Simulation summary

Formula, Space group, System, Functional, Density of states within about 0.4 eV of the Fermi level [states/eV per atom]
Pt10AuAlP2, #47, "neutral P monovacancy (VP), supercell of 28 atoms", PW91, 0.651